r²SCAN predicts that the Σ5 (210)[001] symmetric tilt grain boundary in L12 Al3Sc (T = 0 K, tension along the boundary normal with fixed in-plane cell, bicrystal of 56 sites, 4.1 Å wide at its narrowest, 13 Å boundary separation) (remark: not checked against measurements) has a change in the ideal tensile strength from the perfect crystal's (that being pulled the same way in its smallest cell) of -24.6 %. binary-encounter-Bethe (BEB) theory on G0W0 levels//ωB97X-D3(BJ) gives gaseous GaClI2 (name: chlorodiiodogallium) (remark: not checked against measurements) an electron energy at the peak of the ionization cross section of 60 eV. r2SCAN+rVV10 predicts that the reaction O-AlMe2* + H2 → O-AlHMe* + CH4 (co-reactant's ligand exchange; following O-H* + AlMe3 → O-AlMe2* + CH4; the grafted Al is bonded to one O and one OH of the surface) on α-cristobalite SiO2(101) with a single-silanol density of 4.9 nm⁻² (in-plane supercell area of 1.63 nm²) has a highest occupied level of the slab (before the step, relative to vacuum) of -6.67 eV, a lowest unoccupied level of the slab (before the step, relative to vacuum) of -1.56 eV and a change in the cell's outward dipole (at the transition state, from the surface before the step) of 0.25 e Å. r2SCAN on r2SCAN+rVV10 geometries gives a free-standing (110) film of 10 cation layers cut from rock salt (Fm-3m) ZnO (2×2 cell, with 5 H2O taken up on each face per 51 Å² cell) (remark: not checked against measurements; some molecules are loosely bound and turn easily; sensitive to the arrangement of H) a magnitude of the difference between its faces' vacuum levels of 0.01 eV. optB88-vdW//rev-vdW-DF2 predicts that the transfer of one hydrogen atom from CH3OH* to the surface, leaving CH3O*, on Rh(111) initially covered with 1.9 Cp rings/nm² (in-plane cell area 1.57 nm²) (remark: the same calculation in rev-vdW-DF2 missed its lab check on clean surfaces' barriers) has an activation barrier from the adsorbed reactant of 0.70 eV and a reverse activation barrier from the separately adsorbed products of 0.77 eV. RPBE predicts that diffusion of the Si vacancy along the coincidence interface of Si-terminated CoSi2(111) with Si-terminated 3C-SiC(111) (9:13 coincidence cell, rotation angle 13.9°, SiC strained by 1.5% and 1.5%) (remark: the same calculation in r2SCAN missed its lab check; an idealized interface) has a migration barrier in the easiest direction minus the bulk's, plus the segregation energy of -0.84 eV. rev-vdW-DF2 predicts that Al-terminated Al3Ti(110) with one Ti atom 4.0 Å below the surface replaced by Pd has a height of Pd above the clean surface's top atoms of -3.99 Å, a displacement of Pd from the lattice site of 0.04 Å, a distance from Pd to the nearest Al of 2.67 Å, a Bader charge of Pd of -1.57 e and a largest displacement of a host atom of 0.06 Å. LDA on r2SCAN+rVV10 geometries gives an unsupported (010) nanosheet comprising 6 cationic layers of orthorhombic Pca21-HfO2 (polar axis c, 2×1 cell, bare, doped with 1 Si for Hf per 53 Å² cell, dopants in the second cation layer at the face with the higher vacuum level before doping) (remark: not checked against measurements) a solution energy (taking up α-cristobalite and giving off monoclinic HfO2) of 0.348 eV per Si and a change on doping in the vacuum-level step (face with the higher vacuum level before doping minus face with the lower vacuum level before doping) of -0.25 eV. LDA on r2SCAN+rVV10 geometries predicts that a shorted capacitor of tetragonal (P4mm) PbZr0.5Ti0.5O3 (001) between Cu(001) electrodes (16 cation planes thick, ending in (Zr,Ti)O2 below and PbO above, ordered alloy, fcc Cu strained to fit the film, single domain, at the bottom electrode) (remark: the same calculation in r2SCAN+rVV10 missed its lab check; an interface reacted; a band edge may be pinned at the Fermi level; includes any change in the interface's bonding) has a change in the electron barrier on polarization switching (pointing away from the electrode minus toward it) of 1.03 eV. HSE06 predicts that a substitutional nitrogen impurity at the oxygen site neighboring a substitutional germanium impurity at the aluminum site in alpha-Al2O3 (most favourable atomic arrangement for each defect charge) (remark: the pair may not be bound; its two charges lie on unlike sites or axes; not checked against measurements) has a transition level above valence band (0/-2) of 6.46 eV, a pressure coefficient of the transition level's height above the valence band (0/-2) of 41 meV/GPa and a pressure coefficient of the transition level's depth below the conduction band (0/-2) of 11 meV/GPa. HSE06 predicts that P on Si's site with added H near the interface of nitrided SiO2 on the polar faces of 4H-SiC (interface 1, nitrided SiO2 against the Si face ((0001)) of 4H-SiC, 5.8 Å into the 4H-SiC) (remark: one site in one model) has a net spin moment (charge state 0) of 0.00 μB. r²SCAN gives a substitutional beryllium impurity at the gallium site neighboring a substitutional boron impurity at the gallium site in GaN (charge 0, Cs symmetry, local vibrational mode: the 8th highest of 11, in a phonon gap) a share of the mode's kinetic energy (on an N 1.70 Å from the defect's Be) of 0.08 and a share of the mode's kinetic energy (on an N 1.67 Å from the defect's B) of 0.05. r2SCAN+rVV10 predicts that Pb adatom on free-standing 1H-WSe2 monolayer with a WSe_3 vacancy cut from the upper face, one W removed with three of its Se neighbours (adsorbed state for incidence from below) has a Bader charge of Pb of 0.59 e, a Hirshfeld moment of Pb of 0.00 μB, a net spin moment of 0.0 μB, a shortest Pb-Se distance of 3.05 Å and a shortest Pb-W distance of 3.13 Å. r2SCAN on r2SCAN+rVV10 geometries predicts that an In atom (in C2H6In; bonded to 2 C, and to 4 W of the surface) of the adsorbed product of the step InMe3 → InMe2* + Me* on adsorbate-free W(110) (adsorbed at a surface density of 0.88 × 10¹⁴ per cm²) (remark: the product may have lower forms) has a Bader charge of In (ground state) of 0.62 e, a Bader charge of In (with the core hole, counting its charge) of 0.64 e and an adsorbate's gain of Bader electrons with the core hole (which overstates the charge transfer) of 0.96. RPBE//rev-vdW-DF2 gives Zn(ads) on Ru(0001) predosed with Zn to 15.7 atoms per nm² (in-plane cell area 1.02 nm²) (remark: the same calculation in rev-vdW-DF2 missed its lab check on clean surfaces) an adsorption energy (negative if bound) of -0.13 eV and a change in adsorption energy from the clean surface (positive if weaker) of 1.05 eV. LC-ωPBE-D3(BJ)/SMD//B3LYP-D4 predicts that Ge-Ge bond cleavage in Ge(OH)2F-GeH3 (a cluster model of germanium) by HF2⁻ in aqueous solution (plus 3 explicit H2O, etchant conc. 1 M, proceeding associatively) (remark: this method missed its lab check; in ωB97M-V/SMD it lies below a neighboring minimum, so is no barrier from that side) has a Gibbs energy of the fourth transition state relative to the separated reactants (H transfer, 25 °C) of 130.6 kJ/mol. TASK on r2SCAN+rVV10 geometries predicts that a shorted FeCAP made of (001)-oriented Pca21 Hf0.5Zr0.5O2 and (111)-oriented, titanium-terminated TiN electrodes (8 cation planes thick, ordered alloy, rock-salt TiN strained to fit the film, abrupt single-domain model, polarization counted from cubic fluorite, with Nb in place of all the outermost cations and 1/2 O added for each outermost cation at its top interface, at the bottom electrode) (remark: the same calculation in r2SCAN+rVV10 missed its lab check; includes any change in the interface's bonding) has a change in the electron barrier on polarization switching (pointing away from the electrode minus toward it) of 0.73 eV. HSE06 gives Ti on Ga's site with added H near the interface of amorphous Al2O3 on β-Ga2O3(-201) (2.3 Å inside β-phase Ga2O3 from interface #1) (remark: one site in one model; its depth differs with its charge; not checked against measurements) a transition level above valence band of β-Ga2O3 (+2/+1) of 3.36 eV. LAK on r2SCAN geometries predicts that a Ga atom (bonded to 5 O; 2.59 Å from the defect) at an O vacancy (charge +2; the missing O was bonded to 3 Ga; nearest metals Ga at 2.6 Å, Ga at 2.7 Å, Ga at 2.8 Å, Ga at 3.0 Å and Ga at 3.4 Å) in a-GaZnO (Ga:Zn = 5:1) (remark: such values missed their lab check; a learned potential made the glass) has a quadrupole coupling C_Q of ⁷¹Ga of 34.9 MHz. r2SCAN + T-matrix and Boltzmann transport predicts that a substitutional boron impurity at the phosphorus site in zinc-blende AlP (neutral defect with 2 unpaired electrons, concentration 1 × 10²⁰ cm⁻³, T = 300 K, RTA) (remark: this method missed its lab check; leaves out scattering by the defect's spin or reorientation; rough, as its electronic state depends on the k-points) has a phonon frequency (below which 50% of the heat is carried) of 3.5 THz and a phonon mean free path (below which 50% of the heat is carried) of 61 nm. ωB97M-V/SMD//B3LYP-D4 with no outer waters predicts that aqueous [MoO2(C3H2O4)(C3H3O4)(OH)]²⁻ (distorted octahedral, singlet, ligand bound by 3 carboxyl O, protonated at carboxyl O; ligand, in any protonation state: malonate) has a HOMO energy of -9.942 eV, a LUMO energy (may be a diffuse state) of 0.123 eV, a continuum solvation energy of -687.6 kJ/mol and a dipole moment (about the center of mass) of 4.65 D. transition-state theory on r2SCAN+rVV10 predicts that the reaction As-As + HF → As-F + H-As of one molecule with one As-As bond in amorphous As2Se3 (at one 2.57 Å bond picked for a low transition state, with the attacked As bonded to 2 Se and 1 As, and the leaving As to 2 Se and 1 As at angles of 93° and 104° to the bond) (remark: not checked against measurements; a learned potential made the glass; other bonds change too; the highest of 2 saddles; rough, as the saddle's unstable mode wasn't resolved; no tunnelling or back reaction) has a log10 of the prefactor in s⁻¹ (including the zero-point term, 900 °C) of 12.1. optB88-vdW//rev-vdW-DF2 gives the reaction NH3* → NH2* + H* on Ru/Si-terminated CsCl-type RuSi(110) precovered with 6.2 N per nm² (0.97 nm² cell) (remark: the same calculation in rev-vdW-DF2 missed its lab check on clean surfaces' barriers; the surface itself rearranges) an activation barrier from the adsorbed reactant of 1.32 eV and an energy of the transition state less that on the clean surface, both relative to the gas of -0.45 eV. r²SCAN predicts that InAs (F-43m) with Ti replacing 3.12% of the In atoms (5.6×10²⁰ cm⁻³) (q = 0 dopants in a periodic supercell, undoped-host r2SCAN+rVV10 lattice parameters, -42m site symmetry, scalar-relativistic) (remark: not checked against measurements; another form is close in energy, and other methods may prefer it) has a mean energy of the minority-spin Ti d level in the conduction band (above the valence band edge) of 1.84 eV, a bottom of the minority-spin Ti d level in the conduction band (above the valence band edge) of 1.46 eV, a top of the minority-spin Ti d level in the conduction band (above the valence band edge) of 2.44 eV, a filling of the minority-spin Ti d level in the conduction band of 0.0 % and a share on Ti of the minority-spin Ti d level in the conduction band of 46 %.